formula; space group; case; method; remark; result; observed
TeOBr2; Pca21, orthorhombic; -; HSE06+D3(BJ); doubtful: it relaxed to a cell whose proportions differ from the given one's by over 8%; calculated Eg^dir 3.143 eV; -
CaAlNO; Pmc21, orthorhombic; -; DFT-PBEsol; -; calculated Eg^dir 2.327 eV; -
Sr2YAgS4; P2/m, monoclinic; -; DFT-HSE06; -; "calculated Eg^dir 2.464 eV; mh* (harmonic average over directions) 0.579 m_e"; -
ZrS2; R-3m; -; LDA (VWN); -; calculated Eg^dir 1.458 eV; -
ZnSe (zinc(II) selenide); R3m, rhombohedral; +2% biaxial strain in (0001), no Poisson relaxation; LC-ωPBE; -; "calculated Eg^dir 6.940 eV; strain energy per atom 9.544 meV atom⁻¹; direction-averaged in-plane stress σip (positive for tension) 3.333 GPa"; ZnSe (F-43m): band gap = 2.7 eV (p-type)
In3AlSb3As; Cm; -1.5% uniaxial strain along [100]; EV93; -; calculated Eg^dir 0.412 eV; -
HP-Bi2O3; P31c; +0.8% biaxial strain in the (0001) plane; DFT-r2SCAN; -; calculated Eg^dir 2.115 eV; unstrained Bi2O3 (β, tetragonal, P-421c): band gap = 2.58 eV
MgCd3Se2Te2; Cmm2; -; LAK; -; calculated Eg^dir 1.574 eV; -